Simulation summary

compound	space group	system	method	remark	CBM depth below vacuum [eV]
BeZn2Te3	P3m1	(11-20) face, 6.3 Å slab	r2SCAN	-	3.73
BaZn2Sb2	P-3m1	(11-20) face, 9.1 Å slab	HSE12s	doubtful: this k-mesh is coarse for a metal	2.65